Simulation summary

We ran PBEsol on the neutral Ga self-interstitial (Ga_i) in LaFe2Ga9 (P6/mmm) (simulation box of 24 atoms) and found that its density of states within about 0.4 eV of the Fermi level is 0.365 states/eV per atom.
We ran LDA on the (101) facet of La2BiTe (I4_1/amd) (d_slab = 11.6 Å) and found that its density of states within about 0.2 eV of the Fermi level is 0.484 states/eV per atom.
When ZrVAg2Ga4 (P4mm) is calculated with r2SCAN (remark: doubtful: the cells may be in different spin or electronic states, so their differences needn't come from the stated change), the lattice constant c is 9.050 Å.
We ran vdW-DF3-opt2 on the (010) facet of HfSnGe2O8 (Cmmm) (d_slab = 9.9 Å) and found that its electron affinity is 5.74 eV.
We ran PBEsol on Nb3Cd2 (Fmmm) and found that its density of states within about 0.4 eV of the Fermi level is 0.645 states/eV per atom.
When Al on the Si site (Al_Si) (next to 6 Ni and 2 Si) in ordered NiGe0.25Si0.75 (Cmc2_1) (x_Al = 16.7%) is calculated with r2SCAN, the lattice constant a is 6.816 Å, the lattice constant b is 11.27 Å, the lattice constant c is 5.143 Å, the mean distance from the doped site to its 8 nearest neighbours is 2.502 Å and the change in volume per atom is 0.818 %.
We ran rVV10 on a (100) film of MgLaY (about 8 Å thick, with Cd for the outermost Mg) and found that its work function is 3.37 eV.
We ran rVV10 on Pd5SnTe2 (I4/mmm) and found that its formation energy is -0.38 eV/atom.
When the (110) facet of FeNiCu2 (P4mm) (d_slab = 3.5 Å) is calculated with EAM (force field), the surface energy is 1.66 J/m2.
When the (10-10) facet of Mg3RhCu2In3 (P-62m) (d_slab = 19.7 Å) is calculated with HISS (remark: doubtful: it includes the strain energy of another functional's geometry), the surface energy is 0.87 J/m2.
When the (11-20) facet of ZrNbCAs (P-3m1) (d_slab = 6.7 Å) is calculated with HSE06 (remark: doubtful: the differences between the cells may be largely numerical noise or rounding), the work function is 3.96 eV.
We ran r2SCAN on ordered InTe0.5Se0.5 (R-3m) and found that its density of states within about 0.2 eV of the Fermi level is 0.483 states/eV per atom and its mean Fermi velocity is 7.828 10⁵ m/s.
We ran HSE06 on Cd2Zn6Se5STe2 (Cm) and found that its energy of mixing from CdZn3Se3Te and CdZn3S3Te in the Imm2 structure is 1.510 meV/atom.
When WPd12 (Im-3) is calculated with rev-vdW-DF2, the calculated band gap is 0.00 eV.
When the (100) facet of Ba2HgAsSb (P2_1/m) (d_slab = 15.3 Å) is calculated with r2SCAN, the ionization potential is 3.11 eV.
When TaCr2 (Fd-3m) is calculated with OFR2, the density of states within about 0.4 eV of the Fermi level is 1.007 states/eV per atom.
When Cd on the Ga site (Cd_Ga) (site 3 of 4) in ordered GaTe0.5Se0.5 (P-1) (1 out of 16) is calculated with mBEEF (remark: doubtful: the moment doesn't fit the electron count, so bands are partly filled on this k-mesh), the net spin moment of the cell is 0.556 μB and the largest spin moment on one atom is 0.036 μB.
We ran r²SCAN+rVV10 on the (11-20) surface of Pd2NiSb6 (P-31m) (13.2 Å film) and found that its density of states within about 0.2 eV of the Fermi level is 0.389 states/eV per atom.
We ran PBEsol on the (100) facet of SrAuCuGe2 (I-4m2) (d_slab = 8.7 Å) (remark: doubtful) and found that its density of states within about 0.2 eV of the Fermi level is 0.416 states/eV per atom.
We ran r2SCAN on Pt substituting for Sn in D019 Ti3Sn (P63/mmc) (16.7% Pt) and found that its lattice constant a is 5.829 Å, its lattice constant c is 4.768 Å, its mean distance from the doped site to its 12 nearest neighbours is 2.877 Å and its change in volume per atom is -1.642 %.
When Zn31CdS20Te12 (P3m1) is calculated with PBEsol, the calculated gap between filled and empty levels is 0.162 eV.
When CaAuAgIn (F-43m) is calculated with HSE06, the calculated band gap is 0.00 eV.
We ran HSE06 on Zn substituting for Ga in La4GaSn3 (Pmm2) (1 in 4) and found that its density of states within about 0.4 eV of the Fermi level is 0.675 states/eV per atom.
When Sn4PtS8Se2 (Cm) is calculated with PET-MAD-S 1.6+D3(BJ) (machine-learned potential), the formation energy is -0.55 eV/atom.
We ran HSE06 on a neutral vacancy on the Sr sublattice (V_Sr) in SrCaSi (F-43m) (simulation box of 24 atoms) (remark: doubtful) and found that its calculated widest gap near the Fermi level is 0.473 eV and its calculated gap between filled and empty levels is 0.473 eV.
We ran MACE-MPA-0 (machine-learned potential) on Sr4Mg2In6Al7Cd (P-42m) (far pair) and found that its interaction energy of the pair (negative for attraction) is -0.018 eV.
When PdAuAg6 (P-6m2) is calculated with r2SCAN, the lattice constant a is 5.747 Å and the lattice constant c is 4.752 Å.
When neutral antisite Te on the Pt sublattice (Te_Pt) in PtPd2Te3Se3 (P3m1) (simulation box of 36 atoms) is calculated with HLE17, the density of states within about 0.4 eV of the Fermi level is 0.443 states/eV per atom.
We ran r2SCAN on a neutral Cr vacancy in MoCr4 (I4/m) (25-atom cell) (remark: doubtful: the average over energy may be far from the value at the Fermi level itself, and can even change the other way) and found that its density of states within about 0.4 eV of the Fermi level is 0.734 states/eV per atom.
We ran vdW-DF-cx on Sn substituting for P in SrIn2P2 (R-3m) (1 in 14) (remark: doubtful: it includes the strain energy of another functional's geometry) and found that its substitution energy is 1.40 eV.
We ran HSE12 on the (10-10) surface of HfTiInN (P-3m1) (8.2 Å film) (remark: doubtful: it includes the strain energy of another functional's geometry) and found that its surface energy is 2.35 J/m2.
When CaAgAuSiS4 (C2) is calculated with SCAN+rVV10, the hole mass (harmonic mean over directions) is 0.445 m_e and the median energy of the optical transitions is 5.870 eV.